Calculated properties

## W_6 on clean Ta-terminated θ-TaN(0001), lowest form found, unreacted with the surface
RPBE results
remark: the same calculation in r2SCAN+rVV10 missed its lab check; a larger cell may hold a lower, longer shape
E<sub>b</sub> = [n E<sub>adatom</sub>/slab − E<sub>cluster</sub>/slab − (n − 1) E<sub>slab</sub>]/n: 0.64 eV
detachment energy of one atom to an isolated adatom: 0.87 eV
energy per atom relative to the bulk metal: 1.03 eV
cohesive energy per atom of the adsorbed cluster, including its bonding to the surface, vs. free atoms (positive = bound): 6.63 eV
E<sub>frag</sub> (4 + 2 atoms, fragments adsorbed): 0.41 eV
E<sub>frag</sub> (3 + 3 atoms, fragments adsorbed): 1.01 eV

## Pd_5 supported on CH<sub>3</sub>-passivated Si(111), every top-layer Si atom capped by a single CH<sub>3</sub>, lowest form found, unreacted with the surface
rev-vdW-DF2 results
remark: the same calculation in r2SCAN+rVV10 missed its lab check; may include a change of the surface itself; an atom lies within the surface; includes the cost of raising sunken adatoms to the surface; rests on an intact structure that is metastable against reacting with the surface
E<sub>b</sub> = [n E<sub>adatom</sub>/slab − E<sub>cluster</sub>/slab − (n − 1) E<sub>slab</sub>]/n: -0.91 eV
detachment energy of one atom to an isolated adatom: -0.03 eV

## supported Ta_3 cluster on bare TiN(100), lowest form found, unreacted with the surface
RPBE results
remark: the same calculation in r2SCAN+rVV10 missed its lab check
E<sub>b</sub> = [n E<sub>adatom</sub>/slab − E<sub>cluster</sub>/slab − (n − 1) E<sub>slab</sub>]/n: 1.58 eV
detachment energy of one atom to an isolated adatom: 2.21 eV
energy per atom relative to the bulk metal: 2.47 eV
cohesive energy per atom of the adsorbed cluster, including its bonding to the surface, vs. free atoms (positive = bound): 5.01 eV

## 6-atom molybdenum cluster supported on hydroxylated α-Al<sub>2</sub>O<sub>3</sub>(0001) bearing 15.3 bridging OH per square nanometre, lowest form found, unreacted with the surface
rev-vdW-DF2 results
remark: the same calculation in r2SCAN+rVV10 missed its lab check; rests on an intact structure that is metastable against reacting with the surface
E<sub>b</sub> = [n E<sub>adatom</sub>/slab − E<sub>cluster</sub>/slab − (n − 1) E<sub>slab</sub>]/n: 3.46 eV
detachment energy of one atom to an isolated adatom: 4.51 eV
energy per atom relative to the bulk metal: 2.78 eV
cohesive energy per atom of the adsorbed cluster, including its bonding to the surface, vs. free atoms (positive = bound): 3.98 eV
E<sub>frag</sub> (4 + 2 atoms, fragments adsorbed): 4.57 eV
E<sub>frag</sub> (3 + 3 atoms, fragments adsorbed): 5.60 eV

## Ag_6 on low-temperature (α) cristobalite SiO<sub>2</sub>(101), 4.9 F·nm⁻², lowest form found, unreacted with the surface
HSE06+D3(BJ)//r2SCAN+rVV10 results
remark: the same calculation in r2SCAN+rVV10 missed its lab check
E<sub>b</sub> = [n E<sub>adatom</sub>/slab − E<sub>cluster</sub>/slab − (n − 1) E<sub>slab</sub>]/n: 1.27 eV
cohesive energy per atom of the adsorbed cluster, including its bonding to the surface, vs. free atoms (positive = bound): 1.52 eV
E<sub>frag</sub> (4 + 2 atoms, fragments adsorbed): 2.05 eV

## a 3-atom Al cluster on Ru(0001), lowest form found, unreacted with the surface
r2SCAN+rVV10 results
remark: this method missed its lab check
E<sub>b</sub> = [n E<sub>adatom</sub>/slab − E<sub>cluster</sub>/slab − (n − 1) E<sub>slab</sub>]/n: 0.16 eV
energy per atom relative to the bulk metal: -0.92 eV
cohesive energy per atom of the adsorbed cluster, including its bonding to the surface, vs. free atoms (positive = bound): 4.66 eV